With DFT (r2SCAN), we obtain for a neutral S interstitial in SrAc2S2H4 (I4/mmm) (45-atom cell, from the pure elements) a formation energy of -1.5 eV. Calculations on the (10-10) surface of intermetallic Li4BaBi2 (R-3m) (7.0-Å-thick slab) with hybrid DFT (HSE06) (remark: doubtful: the cells may differ in a second way, such as a distortion that only some of them made, so their differences needn't come from the stated change) yield a theoretical band gap Eg of 0.3 eV. Calculations on TiB (Cmcm) with HSEsol yield a density of electronic states g(E) within roughly 0.2 eV on either side of the Fermi level of 0.350 states/eV per atom and an avg. Fermi velocity vF of 5.525 10⁵ m/s. With SevenNet-l3i5 (machine-learned potential), we obtain for Co_Sn in hexagonal Ni3Sn (1 of 6 replaced) an energy of substitution of 1.2 eV. Calculations on Ba2PbBr3I3 (P-62m) with r2SCAN-L yield a formation energy per atom of -1.9 eV atom⁻¹. With vdW-DF3-opt1, we obtain for RuAsO4 (I41md) a density of electronic states g(E) within roughly 0.4 eV on either side of the Fermi level of 0.412 states/eV per atom. Calculations on a (100) film of KMnF3 (about 9 Å thick, with Br for the outermost F) with HSE12 yield a maximum site-projected spin moment of 4.460 μB. With v2-sregTM, we obtain for MgSc2O (R3m) a density of electronic states g(E) within roughly 0.2 eV on either side of the Fermi level of 0.779 states/eV per atom and an avg. Fermi velocity vF of 2.714 10⁵ m/s. With HISS+SOC, we obtain for a neutral Te vacancy (next to 1 Cd, 2 Mg and 1 Zn) in Mg2CdZnTe4 (Amm2) (48-atom cell) a theoretical max. energy gap near EF of 2.394 eV and a theoretical E_gap (HOMO-LUMO) of 2.394 eV. With SOGGA11, we obtain for Sc4Ag2MgCu (Amm2) a density of electronic states g(E) within roughly 0.4 eV on either side of the Fermi level of 0.877 states/eV per atom. Calculations on Co_Ru^{0} in intermetallic TaNbRu4Co2 (P4/mmm) (32-atom simulation cell, with respect to the elemental phases) with MACE-MPA-0 (machine-learned potential) yield a formation energy of 0.0 eV. With DFT (PBEsol), we obtain for the (100) surface of Ba2CaReO6 (barium calcium rhenium oxide) (I4/m) (11.8-Å-thick slab) a density of electronic states g(E) within roughly 0.2 eV on either side of the Fermi level of 0.522 states/eV per atom. With r2SCAN+D3(BJ), we obtain for a neutral Ag-on-Al antisite (next to 6 Al and 6 Cu) in Ag2Cu3Al2 (R3m) (28-atom cell, from the pure elements) a formation energy of 0.4 eV. With DFT (r2SCAN), we obtain for MgAl2Se2Te2 (C2) a mean atomic volume of 29 Å³/atom. With SevenNet-0 (machine-learned potential), we obtain for Ca3Pd2In3Ge (calcium palladium indium germanide) (P-62m) a B0 of 56 GPa. With SevenNet-0 (machine-learned potential), we obtain for the (010) surface of Sc3P2 (Pnma) (5.6 Å film) a surface energy per unit area of 1.3 J/m^2.